When Mg replacing Si (9-fold site) in Nb₅Si₃ (#69) (1/12 substitution) is calculated with HSE12s, the density of electronic states g(E) within roughly 0.4 eV on either side of the Fermi level is 0.280 states/eV per atom.

When I replacing Se in 2H-TaSe₂ (#194) (1/16 substitution) is calculated with LDA (remark: doubtful: the cells may differ in a second way, such as a distortion that only some of them made, so their differences needn't come from the stated change), the density of electronic states g(E) within roughly 0.4 eV on either side of the Fermi level is 0.550 states/eV per atom.

When MgLa₄Co (#216) is calculated with HSE, the density of electronic states g(E) within roughly 0.4 eV on either side of the Fermi level is 0.798 states/eV per atom.

We ran r²SCAN on S replacing P (next to 1 P and 3 Pd) in Pd₃AuP₈ (#148) (6.25% S doping) and found that its density of electronic states g(E) within roughly 0.4 eV on either side of the Fermi level is 0.375 states/eV per atom.

When Al substituting for Ge (site 4 of 8) in SnGe8C (Cm) (1 in 24) is calculated with GFN1-xTB (tight binding), the density of electronic states g(E) within roughly 0.4 eV on either side of the Fermi level is 0.203 states/eV per atom.

When Zr₃TiCo₂Ni₂Ge₄ (#6) is calculated with LDA, the density of electronic states g(E) within roughly 0.4 eV on either side of the Fermi level is 0.700 states/eV per atom.

We ran HISS on Hg replacing In (site 3 of 3) in Au₄In₅Sn₃ (#121) (20% Hg doping) and found that its density of electronic states g(E) within roughly 0.4 eV on either side of the Fermi level is 0.265 states/eV per atom.

When vanadium replacing W in Hf₂Ta₂WC₅ (#166) (1/4 substitution) is calculated with GGA-PBEsol, the density of electronic states g(E) within roughly 0.4 eV on either side of the Fermi level is 0.292 states/eV per atom.

When a neutral interstitial H atom in Hf₃Rh₂Al₃ (#189) (calculated in a cell of 24 atoms) is calculated with rMS-RPBEl, the density of electronic states g(E) within roughly 0.4 eV on either side of the Fermi level is 0.443 states/eV per atom.

When Lu replacing Ti in Ti₂Rh (#139) (1/18 substitution) is calculated with HSE, the density of electronic states g(E) within roughly 0.4 eV on either side of the Fermi level is 0.421 states/eV per atom.

When Hg replacing Ga in LaAuGa₂Al₄ (#123) (1/8 substitution) is calculated with HSEsol, the density of electronic states g(E) within roughly 0.4 eV on either side of the Fermi level is 0.193 states/eV per atom.

When Pd replacing Ag (site 4 of 9) in Au₃Ag₉Sn₄ (#156) (11.1% Pd doping) is calculated with HSE, the density of electronic states g(E) within roughly 0.4 eV on either side of the Fermi level is 0.265 states/eV per atom.

We ran MS0 on W replacing Ta in TaMo₂CrN₂ (#99) (1/4 substitution) and found that its density of electronic states g(E) within roughly 0.4 eV on either side of the Fermi level is 0.361 states/eV per atom, its spin polarization P close to the Fermi level is 8.44 %, its M_tot per cell is 6.798 μ_B and its largest atomic spin magnetic moment is 2.108 μ_B.

When Pd substituting for Au in PtAuGa2 (P-3m1) (1 in 9) is calculated with HSE, the density of electronic states g(E) within roughly 0.4 eV on either side of the Fermi level is 0.297 states/eV per atom.

When V10Mo (C2/m) is calculated with GGA-PBEsol, the density of electronic states g(E) within roughly 0.4 eV on either side of the Fermi level is 1.472 states/eV per atom, the polycrystalline shear modulus in the Voigt-Reuss-Hill approximation is 41.36 GPa, the E_VRH is 116.2 GPa, the Poisson's ratio νH in the Hill approximation is 0.405, the speed of sound (longitudinal, polycrystalline) is 6.107 km s⁻¹ and the polycrystalline transverse sound velocity is 2.439 km s⁻¹.

When Ta₇MoSi₄ (#71) (near configuration) is calculated with r²SCAN, the density of electronic states g(E) within roughly 0.4 eV on either side of the Fermi level is 0.583 states/eV per atom and the binding energy Eb of the defect pair (negative for attraction) is 0.129 eV.

When a neutral Se vacancy (site 5 of 8) in Nb₂WMoSe₈ (#1) (calculated in a cell of 24 atoms) is calculated with HSE (remark: doubtful: the average over energy may be far from the value at the Fermi level itself, and can even change the other way), the density of electronic states g(E) within roughly 0.4 eV on either side of the Fermi level is 0.184 states/eV per atom.

When Ti₆ZnBi (#200) is calculated with HSE, the density of electronic states g(E) within roughly 0.4 eV on either side of the Fermi level is 1.033 states/eV per atom.

When F substituting for N in La3ZnN (R-3c) (1 in 6) is calculated with HSE, the density of electronic states g(E) within roughly 0.4 eV on either side of the Fermi level is 0.491 states/eV per atom.

When S replacing O (4-fold site) in SrPuO₄ (#166) (1/16 substitution) is calculated with r2SCAN+SOC (remark: doubtful), the density of electronic states g(E) within roughly 0.4 eV on either side of the Fermi level is 0.365 states/eV per atom.

We ran HISS on Ni replacing Al in YPt₂Al₃ (#191) (1/18 substitution) and found that its density of electronic states g(E) within roughly 0.4 eV on either side of the Fermi level is 0.308 states/eV per atom.

We ran HSE on LaRh₄In₆ (#121) and found that its density of electronic states g(E) within roughly 0.4 eV on either side of the Fermi level is 0.452 states/eV per atom.

When Co replacing Ni in SrLaNiO₄ (#107) (1/5 substitution) is calculated with GGA-PBEsol, the density of electronic states g(E) within roughly 0.4 eV on either side of the Fermi level is 0.332 states/eV per atom, the spin polarization P close to the Fermi level is -6.50 %, the M_tot per cell is 0.183 μ_B and the largest atomic spin magnetic moment is 0.139 μ_B.

When WVS₂Se₂ (#156) is calculated with r2SCAN+D3(BJ), the density of electronic states g(E) within roughly 0.4 eV on either side of the Fermi level is 0.204 states/eV per atom, the spin polarization P close to the Fermi level is -33.51 % and the largest atomic spin magnetic moment is 0.992 μ_B.